Simulation summary

tetragonal ordered Ta3W0.5Mo0.5(1 0 0) surface (space group I4/mmm, #139), 9.1 Å slab by r2SCAN+SOC -> theoretical electronic band gap 0.0 eV
rhombohedral ClErH (space group R-3m, #166) by HSE06+D3(BJ) -> theoretical electronic band gap 0.0 eV
pyrite-type GeN2 by PBEsol+D3(BJ) -> theoretical electronic band gap 2.4 eV
BaZnO2 (space group Pnma), (100) surface, 14.9 Å film by r2SCAN+SOC -> theoretical electronic band gap 1.7 eV
monoclinic Hf2PtS8Ti (space group P2/m, #10) by PBEsol0 -> theoretical electronic band gap 2.0 eV
orthorhombic ordered Hf0.5Ti0.5Ag (space group Cmm2, #35) by hybrid DFT (HSE06) -> theoretical electronic band gap 0.0 eV
Be2Y2SiO7 (space group P-421m), (100) surface, 3.6 Å film by HISS -> theoretical electronic band gap 6.0 eV
Sn2Ge3C (space group Imm2), (100) surface, 9.7 Å film by PBEsol+D3 -> theoretical electronic band gap 0.0 eV
monoclinic BrI3Nb (space group C2/m, #12) by HSE06+D3 -> theoretical electronic band gap 0.8 eV
tetragonal RhSn4(0 0 1) surface (space group I4_1/acd, #142), 11.6 Å slab by DFT (PBEsol) -> theoretical electronic band gap 0.0 eV
triclinic ClIPdSe (space group P-1, #2), freestanding sheet, 1-layer by rev-vdW-DF2 -> theoretical electronic band gap 0.8 eV
monoclinic Pd4Pt4Rh (space group Cm, #8) by vdW-DF-C09 -> theoretical electronic band gap 0.0 eV